Calculated properties

1. Ti$_3$Nb$_2$Mo (space group C2/m, #12): r2SCAN B$_0$ 147 GPa
2. Cs$_2$TlMoF$_6$ (space group Fm$\bar{3}$m, #225): r2SCAN+U B$_0$ 39 GPa